rev-vdW-DF2 run on lone hydrogen adatom on otherwise adsorbate-free β-Mo2N(001) finished: distance to the nearest Mo atom (at the easiest hop's saddle) = 1.80 Å, height above the clean surface's outermost atom (at the easiest hop's saddle) = 1.15 Å, Bader charge (at the easiest hop's saddle) = -0.38 e, magnitude of its Hirshfeld spin moment (at the easiest hop's saddle) = 0.00 μB
DD-PBE0 run on one N atom replacing one O atom in a-InGaZnO4, O site originally coordinated by Ga (1.89 Å), Zn (2.02 Å) and In (2.18 Å) (remark: a learned potential made the glass; not checked against measurements, and a related check on crystals missed; one site in one model) finished: transition level below conduction band (+1/-1) = 1.52 eV, transition level above valence band (+1/-1) = 1.91 eV
r2SCAN+rVV10 run on CHF3 adsorbed on a free monolayer of MoS2, coverage 0.72 per nm², intact finished: deformation energy of the surface = 0.00 eV, deformation energy of the adsorbate = 0.00 eV, interaction energy of the deformed adsorbate and surface = -0.19 eV, nonlocal dispersion term of the adsorption energy = -0.14 eV, zero-point energy change on adsorption = 0.01 eV, highest harmonic wavenumber of the adsorbate = 3091 cm-1
rev-vdW-DF2 run on β-Si3N4(0001) with 6.0 NH2/nm² and 6.0 NH/nm², band of the scissor of NH2 bonded to Hf and Si (the higher in wavenumber of 2 such; one mode per cell) at the reacting site after the step N-H* + Hf(OMe)4 → N-Hf(OMe)3* + MeOH, simulation cell of 1.5 nm² (remark: not checked against measurements; the product may have lower forms) finished: infrared intensity (per cell, field normal to the surface) = 15 km/mol
r2SCAN with HSE06 band edges run on alpha-Al2O3 (space group R-3c), interstitial K (remark: a lower state may be missing; a further charge may be stable) finished: highest stable charge = 1 e, lowest stable charge = 0.00 e
rev-vdW-DF2//r2SCAN+rVV10 run on beta-ZrF4 (100), ligand transfer F* + Si(CH3)3(NMe2) → NMe2* + SiF(CH3)3, which hands NMe2 to a top Zr atom (originally bonded to 6 F), cell area 1.54 nm² (remark: not checked against measurements) finished: adsorption energy before reaction (negative if bound) = -1.38 eV, reaction energy (from the separated reactants to the separated products) = -0.27 eV, reaction energy (from the separated reactants to the adsorbed products, before desorption) = -0.86 eV, desorption energy of the gaseous product = 0.59 eV
r2SCAN with semicore states run on amorphous In-Ga-Zn oxide (In:Ga:Zn = 5:1:6), O atom (bonded to 2 In and 2 Zn at 1.97 to 2.18 Å), defect-free, quenched sample 2 (remark: such values missed their lab check; a learned potential made the glass) finished: quadrupole coupling C_Q of ¹⁷O = -1.49 MHz
DFT (PBEsol) run on diamond-cubic Ge (space group Fd-3m), Rh on Ge's site, charge -1 (remark: rough, as its electronic state depends on the k-points; the host's gap nearly or wholly closes in this functional; the force constants are rough; sensitive to a small gap between the defect's levels) finished: stretching force constant between Rh and Ge (the 4 nearest Ge) = 9.5 eV/Å²
PBE0-D3(BJ)/SMD//B3LYP-D4 run on aqueous ring-opening hydrolysis of Si(OH)2NH(SiH2NH) (a cluster representing silicon nitride) via H3PO4-assisted Si–N cleavage at Si(OH)2-NH, 1 M etchant, 3 more waters treated explicitly, associative channel (remark: this method missed its lab check) finished: Gibbs energy of the reactant complex relative to the separated reactants (25 °C) = -4.9 kJ/mol, Gibbs energy of the first transition state relative to the separated reactants (Si-O forms, 25 °C) = 10.8 kJ/mol, Gibbs energy of the first intermediate relative to the separated reactants (adduct, 25 °C) = -30.2 kJ/mol, Gibbs energy of the second intermediate relative to the separated reactants (adduct, 25 °C) = -23.4 kJ/mol, Gibbs energy of the second transition state relative to the separated reactants (Si-N breaks and 2 H transfers, 25 °C) = -25.2 kJ/mol, Gibbs energy of the product complex relative to the separated reactants (25 °C) = -107.4 kJ/mol
scalar-relativistic Hartree-Fock run on H–Co pair (neutral atoms, isolated), lowest state found, referenced to the free atoms (remark: not checked against measurements) finished: interaction energy (0.05 Å apart) = 5402.2 eV, interaction energy (0.07 Å apart) = 3416.3 eV, interaction energy (0.1 Å apart) = 2021.8 eV, interaction energy (0.125 Å apart) = 1426.8 eV, interaction energy (0.15 Å apart) = 1058.0 eV, interaction energy (0.2 Å apart) = 631.9 eV
r2SCAN with semicore states run on a-In2O3, O atom (bonded to 3 In at 2.08 to 2.10 Å), pristine, quenched model 1 (remark: such values missed their lab check; a learned potential made the glass) finished: quadrupole coupling C_Q of ¹⁷O = -2.29 MHz
transition-state theory on r2SCAN+rVV10 run on (110)-oriented silicon terminated with one hydrogen per topmost surface atom, reaction Si-H* + SiH3Cl → Si-Cl* + SiH4, 1.25 nm² slab cell, gas phase at 10 Pa (remark: not checked against measurements) finished: Arrhenius activation energy of desorption of the gaseous product (250 °C) = 0.00 eV, log10 of the prefactor of desorption of the gaseous product in s⁻¹ (250 °C) = 12.7, log10 of the rate constant of desorption of the gaseous product in s⁻¹ (250 °C) = 12.6
ωB97M-V//ωB97X-D3(BJ) run on gaseous H2NO, name: aminoxyl radical finished: O 2p share of the extra electron's orbital in the relaxed anion = 72 %, N 2p share of the extra electron's orbital in the relaxed anion = 19 %, root-mean-square radius of the extra electron's orbital in the relaxed anion = 1.3 Å
LAK on r2SCAN geometries run on amorphous ternary oxide containing indium and gallium in a mole ratio of 2 to 1, O atom (bonded to 2 In and 1 Ga at 1.81 to 2.27 Å), pristine, quenched model 2 (remark: such values missed their lab check; a learned potential made the glass) finished: quadrupole coupling C_Q of ¹⁷O = 2.22 MHz
r2SCAN-D4//ωB97X-D3(BJ) run on gas-phase dissociative electron attachment e⁻ + Ta(OMe)5 → Ta(OMe)4⁻ + OCH3 (remark: not checked against measurements) finished: thermochemical threshold energy at 0 K = 3.75 eV
harmonic transition-state theory on r2SCAN+rVV10//rev-vdW-DF2 run on Mo(CH2CHCHCH2)2* dissociation to Mo(CH2CHCHCH2)(CH2CHCCH2)* + H* at the (110) surface of molybdenum (remark: the same calculation in rev-vdW-DF2 missed its lab check on barriers; the barrier may be far too high, as the path may not begin at the reactant's lowest pose) finished: log10 of the forward rate constant in s⁻¹ (200 °C) = 3.5, log10 of the forward rate constant in s⁻¹ (300 °C) = 5.2, log10 of the forward rate constant in s⁻¹ (400 °C) = 6.4, log10 of the backward rate constant in s⁻¹ (300 °C, per site at unit coverages) = 1.1
HSE06 hybrid DFT run on Y- and Nb-codoped o-ZrO2 (Pca2₁), Y at 12.5% and Nb at 12.5% of the cation sublattice, stress-free, Zr24Y4Nb4O64 SQS supercell, one configuration (remark: not checked against measurements) finished: computed band gap (counting any defect levels) = 4.73 eV
RPBE//r2SCAN+rVV10 run on Ru(0001), with a quarter layer of O in hcp hollows (2×2), reaction aniline → NHPh* + H* (by N-H scission, on the surface's metal atoms), 1.01 nm² cell (remark: not checked against measurements) finished: reaction energy (from the separated reactants to the adsorbed products) = 0.44 eV
PBE0-D3(BJ) on r2SCAN+rVV10 geometries run on OH-containing amorphous SiO2 (OH/Si molar ratio 1/6, cell composition Si36O75H6), one Xe atom (remark: not checked against measurements; the glass is a bond-switching model) finished: solution energy at the lowest site (from the free gas, negative if bound, median over 5 cells) = -0.32 eV
CCSD(T)//ωB97X-D3(BJ) run on gas-phase ion-pair formation e⁻ + CH2NMe2 → MeN=CH2⁺ + CH3⁻ + e⁻, parent molecule: dimethylaminomethyl radical (remark: not checked against measurements) finished: thermochemical threshold energy at 0 K = 9.82 eV
ωB97M-V//r2SCAN+rVV10 run on methylated amorphous SiO2 (a model of SiOCH), with 2.8 Si-CH3 and 1.4 OH per nm², reaction O-H* + SiH3(NiPr2) → O-SiH3* + HNiPr2 (SiH3(NiPr2) = (diisopropylamino)silane), 1.45 nm² cell (remark: r2SCAN+rVV10 missed its lab check on barriers; one patch of a glass that a learned potential made; the slab may have a lower form) finished: activation barrier (from the adsorbed state) = 0.34 eV, transition-state energy (relative to the separated reactants) = -0.46 eV
r2SCAN meta-GGA run on 7.5 O atoms per nm² between two MnP-type PtSi(010) crystals, written bottom/top, parallel close-packed rows (remark: an idealized interface; a lower structure may exist) finished: net Bader charge per area of the O = -12.5 e/nm²
DFT (PBEsol) run on diffusion of the Si self-interstitial along the coincidence interface of tetragonal MoSi2(110) with Ti(0001), matched at 4:9 surface cells, rotated by 0.1°, Ti strained by 2.8% and 2.5% (remark: the same calculation in r2SCAN missed its lab check; an idealized interface; metastable, as the host can rebuild around the defect; the defect probably lies lower away from the interface) finished: migration barrier (along [-111]) = 0.96 eV, migration barrier (in the plane, perpendicular to [-111]) = 0.96 eV, migration barrier in the easiest direction minus the bulk's = 0.55 eV, migration barrier in the easiest direction minus the bulk's, plus the segregation energy = -4.66 eV
rev-vdW-DF2//r2SCAN+rVV10 run on OH adsorbed on hydroxylated monoclinic HfO2(-111), with 2.3 terminal OH and 2.3 bridging OH per nm², 0.76 intact molecules per nm² (remark: not checked against measurements) finished: adsorption energy (negative if bound) = -1.81 eV
r2SCAN+rVV10 run on fcc Cu(111) / one sheet of graphene / fcc Cu(111) junction, listed from the bottom up, strained by up to 1.3%, close-packed rows parallel, the two leads aligned, taking the sheet's zigzag rows (remark: an idealized interface) finished: net Bader charge per area of the lower Cu = 0.2 e/nm², net Bader charge per area of the graphene = -0.4 e/nm², net Bader charge per area of the upper Cu = 0.2 e/nm²
r2SCAN+rVV10 run on polar orthorhombic ZrO2 whose cation sites are 3.12% La and 3.12% Ga, with 1.56% of the O sites vacant to compensate, fully relaxed (zero stress), one Zr30LaGaO63 SQS realization, single ferroelectric domain, Voigt axes 1 ∥ long lattice vector and 3 ∥ P counted from fluorite (remark: not checked against measurements) finished: elastic constant C44 = 84 GPa, elastic constant C55 = 83 GPa, elastic constant C66 = 113 GPa
PBEsol (partly with r2SCAN force constants) + T-matrix and Boltzmann transport run on zinc-blende indium(III) arsenide (space group F-43m), As-site Ge, charge state -1, free-carrier scattering neglected (remark: the same calculation in r2SCAN missed its lab check on dopants that give free carriers; the defect's scattering is probably a little low; the change in the bonds probably reaches beyond the atoms calculated; the host's gap nearly or wholly closes in this functional) finished: lattice thermal conductivity at 300 K (1e17 defects/cm³) = 20.8 W/(m K), lattice thermal conductivity at 300 K (1e18 defects/cm³) = 20.8 W/(m K), lattice thermal conductivity at 300 K (1e19 defects/cm³) = 20.5 W/(m K), lattice thermal conductivity at 300 K (1e20 defects/cm³) = 18.3 W/(m K), lattice thermal conductivity at 300 K (1e21 defects/cm³) = 12.4 W/(m K)
r2SCAN on HSE06 geometries run on carbon (C) (space group Fd-3m), monovacancy paired with O at a substitutional site, q = -1, S = 3/2, approximate Cs symmetry (remark: such values missed their lab check; the ground state is unsure; not corrected for spin contamination) finished: zero-field splitting D (spin-spin part only) = -1365 MHz, size of the zero-field splitting E (spin-spin part only) = 230 MHz
r2SCAN meta-GGA run on copper (Cu) (space group Fm-3m), Si-Cl pair (Si on Cu's site and Cl on Cu's site), 108-site supercell, 3.09 Å apart, on lattice sites 2.53 Å apart, sharing no host neighbours finished: shortest Cl-Cu distance = 2.30 Å, displacement of Cl off the lattice site = 0.41 Å
optB88-vdW//rev-vdW-DF2 run on the reaction NH3* + Cl* → NH2* + HCl* on Rh(111) precovered with 4.0 Cl per nm², 1.01 nm² cell (remark: not checked against measurements; an adsorbed state may be short-lived) finished: reaction energy (each species adsorbed separately) = 1.46 eV
ωB97M-V//ωB97X-D3(BJ) run on the gas-phase dissociation AsEt3 → AsEt2 + C2H5 (remark: not checked against measurements) finished: bond dissociation energy at 0 K = 2.63 eV
ωB97M-V//ωB97X-D3(BJ) run on loss of NH3 from gas-phase AlCl(NH3)⁺ to form AlCl⁺ (remark: not checked against measurements) finished: dissociation energy at 0 K = 2.37 eV